[GGA-PBEsol] rhombohedral AlInO3 (space group R32, rhombohedral), -2% isotropic strain within the (10-10) plane: calculated lowest direct band-gap energy E_dir = 2.911 eV
[GGA-PBEsol] tetragonal Fe2Li2CS (space group P4mm, tetragonal): lattice constant a = 3.506 angstrom, unit-cell edge length c = 5.384 angstrom, mass per unit volume = 4.256 g/cm³, average nearest-neighbour interatomic distance = 2.125 angstrom
[GGA-PBE] tetragonal Ti2LaKO6 (space group P4/mmm, tetragonal), ε_biax = -2.4% in the (001) plane, all other strains zero (remark: doubtful): conduction-band effective mass = 0.60 mₑ
[GGA-PBE] rhombohedral Zn2Hg2Cd3Te7 (space group R3m, rhombohedral): lattice constant a = 4.600 angstrom, unit-cell edge length c = 79.03 angstrom, mass per unit volume = 6.061 g/cm³, average nearest-neighbour interatomic distance = 2.793 angstrom, shortest Zn–X distance (X in the first shell) = 2.675 angstrom, longest center-to-vertex distance in the Zn coordination polyhedron = 2.770 angstrom
[GGA-PBE] monoclinic PtHfSe4 (space group P2/m, monoclinic) (remark: doubtful: the gap is so narrow that the bands may be crossed or inverted): calculated lowest direct band-gap energy E_dir = 0.599 eV
[GGA-PBE] tetragonal Cu3Ni (space group I4/mmm, tetragonal): lowest Γ-point phonon frequency excluding acoustic modes (imaginary reported as negative) = 174.1 cm⁻¹
[MACE-MPA-0 (machine-learned potential)] SnSSe, nanosheet: mean in-plane stiffness (2D Young's modulus) = 53.83 N/m
[r²SCAN] orthorhombic TiWO4 (space group Pmmm, orthorhombic), +3% isotropic strain within the (100) plane: density of electronic states g(E) within roughly 0.4 eV on either side of the Fermi level = 0.400 states/eV per atom, mean in-plane stress σ∥ (positive = tensile) = 11.95 GPa